PET-MAD-S 1.6+D3(BJ) (machine-learned potential) predicts that a nanosheet of In$_{2}$SeS [P3m1] (1L nanosheet) has a cleaving energy of 0.30 J/m^2. rev-vdW-DF2 predicts that tungsten difluoride dioxide [Pmc2$_{1}$] has a unit-cell edge length a of 6.521 Å, a unit-cell edge length b of 3.886 Å, a c lattice constant of 7.703 Å, a D$_{calc}$ of 4.318 g cm⁻³ and an average spacing between neighboring layers of 6.521 Å. PBE+rVV10L predicts that a (11-20) slab of MgBi$_{2}$TiO$_{6}$ [R-3] (11.3 Å thick film) has an E$_{vac}$ − E$_{VBM}$ of 5.69 eV. r2SCAN+D4 gives In$_{8}$SeS$_{5}$ [P2/m] a ΔH$_{f}$ of -0.63 eV atom⁻¹. LDA gives FeBC [P6$_{3}$mc] a magnetic moment of 0.78 Bohr magnetons per atom. GGA-PBE predicts that a V$_{Hf}^{×}$ center in monoclinic hafnium oxide [P2$_{1}$/c] (supercell of 24 atoms, under hafnium-rich conditions) has an energy of formation of 16.29 eV. GGA-PBE gives a V$_{O}^{×}$ center (4-fold site) in Hf$_{3}$TiO$_{8}$ [I-42m] (24-atom simulation cell, with respect to the elemental phases) (remark: doubtful: it includes the strain energy of another functional's geometry) an energy of formation of 5.27 eV. r2SCAN+D3(BJ) predicts that a sheet of TiPt2S2Se4 [Cm] (2 layers) has a conduction-band effective mass of 1.01 mₑ.